Computed values

compound; case; functional; remark; result
bare buckled-dimer Si(100)-p(2×2) + H (1.7 nm⁻²); recoil ejection of H from the surface, outward normal impulse on an outermost hydrogen atom bound to 1 surface silicon atom, 1.18 nm² simulation cell at 0 K; HSE06 on r2SCAN geometries; the same calculation in r2SCAN missed its lab check on differences between elements' cohesive energies; frozen-atom removal energy (to take neutral H far away with every atom frozen) 3.48 eV
aqueous conversion of [Ge(C6H4O2)(H2O)] (trigonal pyramidal, singlet, ligand bound by 2 phenolic O) to [Ge(C6H4O2)] (bent, singlet, ligand bound by 2 phenolic O); "balanced by liquid water; ligand, in any protonation state: catecholate"; LC-ωPBE-D3(BJ)/SMD//B3LYP-D4 with no outer waters; not checked against measurements; standard Gibbs energy change at 25 °C 9.4 kJ/mol